Calculated properties

Task: estimate the r2SCAN+rVV10 result for Pb(111) on NbC(001) (rock salt structure).
Answer: reversible work per unit area to separate the interface into two free surfaces 1.02 J/m², adhesion work (no more than twice the surface energy of the metal) 0.93 J/m², wetting angle 0 deg and equilibrium interface separation deq 2.74 Å

Task: estimate the r2SCAN+rVV10 with HSE06 band edges result for LaBO3(011)/SiS2(100).
Answer: VBO (LaBO3 relative to SiS2) 1.22 eV and CBO (LaBO3 relative to SiS2) 4.08 eV

Q: What does r2SCAN with hybrid band edges give for a GaN channel with an a-Dy0.7Hf0.3O1.65 dielectric (remark: a learned potential made the glass; 4f levels left out)?
A: The VBO (GaN relative to Dy0.7Hf0.3O1.65) is 1.27 eV.

Q: What does r2SCAN+rVV10 with HSE06 band edges give for BaTe(100)/tetragonal BaTiO3(100)?
A: The VBO (BaTe relative to BaTiO3) is 2.54 eV and the CBO (BaTe relative to BaTiO3) is 1.30 eV.

Q: What does r2SCAN meta-GGA give for crystalline HfC on amorphous HfO2 with 7 O/nm² between them (remark: a learned potential made the glass)?
A: The separated-electrode WF is 5.096 eV.

Q: What does r2SCAN+rVV10 give for Sc3InN(110) on top of YPt2(110)?
A: The work per unit area to separate the interface into two free surfaces is 3.07 J/m², the d_min (film–substrate) is 2.61 Å and the contact potential is -1.51 eV.

Q: What does HSE06 hybrid DFT give for GaSb(110)/AgAlTe2(110), lattice match 3 (remark: this method missed its lab check)?
A: The VBO (GaSb relative to AgAlTe2) is 0.80 eV and the CBO (GaSb relative to AgAlTe2) is -0.51 eV.

Task: estimate the r2SCAN+rVV10 with HSE06 band edges result for LiF(100)/cubic ZnS(110).
Answer: VBO (LiF relative to ZnS) -3.80 eV and CBO (LiF relative to ZnS) 4.65 eV